Within DFT-r2SCAN, Ba<sub>7</sub>Ti(BO<sub>3</sub>)<sub>6</sub> [R-3, no. 148] is found to have a mean onsite force constant of the barium atoms of 105 N/m, a mean onsite force constant of the titanium atoms of 338 N/m, a mean onsite force constant of the boron atoms of 589 N/m and a mean onsite force constant of the oxygen atoms of 281 N/m.

ferroelectric LiTaO<sub>3</sub> was studied in DFT-r2SCAN, where its mean onsite force constant of the lithium atoms equals 49 N/m, its mean onsite force constant of the tantalum atoms equals 521 N/m and its mean onsite force constant of the oxygen atoms equals 232 N/m.

La<sub>3</sub>InCrS<sub>7</sub> [P1, no. 1] was studied in DFT-r2SCAN, where its mean onsite force constant of the lanthanum atoms equals 108 N/m, its mean onsite force constant of the indium atoms equals 177 N/m, its mean onsite force constant of the chromium atoms equals 98 N/m and its mean onsite force constant of the sulfur atoms equals 103 N/m.

Within DFT-r2SCAN, HgZnS<sub>2</sub> [P-4m2, no. 115] is found to have a mean onsite force constant of the mercury atoms of 73 N/m, a mean onsite force constant of the zinc atoms of 98 N/m and a mean onsite force constant of the sulfur atoms of 132 N/m.

Within DFT-r2SCAN, Sr<sub>2</sub>Bi<sub>2</sub>Ti<sub>2</sub>OF<sub>2</sub> [I4/mmm, no. 139] is found to have a mean onsite force constant of the strontium atoms of 92 N/m, a mean onsite force constant of the bismuth atoms of 106 N/m, a mean onsite force constant of the titanium atoms of 135 N/m, a mean onsite force constant of the oxygen atoms of 150 N/m and a mean onsite force constant of the fluorine atoms of 70 N/m.

CsLi2Cl3 [Pbcn] was studied in r2SCAN+rVV10, where its mean onsite force constant of the cesium atoms equals 23 N/m, its mean onsite force constant of the lithium atoms equals 53 N/m and its mean onsite force constant of the chlorine atoms equals 51 N/m.

Within DFT-r2SCAN, Ba<sub>6</sub>Ru<sub>2</sub>ON<sub>6</sub> [R-3, no. 148] is found to have a mean onsite force constant of the barium atoms of 74 N/m, a mean onsite force constant of the ruthenium atoms of 294 N/m, a mean onsite force constant of the oxygen atoms of 67 N/m and a mean onsite force constant of the nitrogen atoms of 131 N/m.

Within DFT-r2SCAN, K<sub>2</sub>ZnH<sub>4</sub> [Pnma, no. 62] is found to have a mean onsite force constant of the potassium atoms of 29 N/m, a mean onsite force constant of the zinc atoms of 177 N/m and a mean onsite force constant of the hydrogen atoms of 60 N/m.